Calculated properties

| formula | case | method | remark | result |
|---|---|---|---|---|
| amorphous HfO2 on amorphous In2O3 | O vacancy with 2 N in place of 2 O beside it (charge +2; 0.6 Å into the amorphous In2O3 from the interface; nearest its centre are Hf at 1.5 Å, N at 1.9 Å and N at 1.9 Å) in a stack | PBEsol on HSE06 geometries | atoms' shifts narrowly missed their lab check; one small model of the interface; includes a wider rearrangement of the stack | defect-induced initial-state Hf 4f core-level shift for one atom 1.5 Å from the defect center 0.03 eV; initial-state O 1s core-level shift (CLS) in binding energy due to the defect for a single atom at 2.3 Å from its centre (lower in value of 2 inequivalent sites there) -0.03 eV; initial-state O 1s core-level shift (CLS) in binding energy due to the defect for a single atom at 2.3 Å from its centre (higher in value of 2 inequivalent sites there) 0.09 eV; defect-induced initial-state In 3d core-level shift for one atom 2.4 Å from the defect center 0.59 eV; defect-induced initial-state In 3d core-level shift for one atom 2.6 Å from the defect center 0.75 eV; initial-state O 1s core-level shift (CLS) in binding energy due to the defect for a single atom at 2.7 Å from its centre (lower in value of 2 inequivalent sites there) 1.19 eV |
| HfO2-on-SiO2 dielectric stack on the (001) surface of silicon | O vacancy (charge 0; 2.7 Å into the amorphous HfO2 from the SiO2/HfO2 interface nearest the channel's upper face; nearest its centre are Hf at 2.0 Å, Hf at 2.1 Å and Hf at 2.2 Å) in a stack | PBEsol on HSE06 geometries | atoms' shifts narrowly missed their lab check; one small model of the interface | defect-induced initial-state Hf 4f core-level shift for one atom 3.5 Å from the defect center -0.01 eV; defect-induced O 1s core-level binding energy shift (initial-state approximation, mean of 2 atoms at 3.6 Å from the defect centre) 0.00 eV |